{"formula": "Pt1 S4 Sn2 Te4 Ti1", "sg": "Cm, No. 8", "xc": "DFT-r2SCAN", "Pt–neighbour distance averaged over the 6 closest atoms [Å]": 2.583, "Ti–neighbour distance averaged over the 6 closest atoms [Å]": 2.641}
{"formula": "Pt1 Se6 Sn3 Te6 Zr2", "sg": "Cm, No. 8", "xc": "rVV10", "Pt–neighbour distance averaged over the 6 closest atoms [Å]": 2.679, "Sn–neighbour distance averaged over the 6 closest atoms [Å]": 2.829}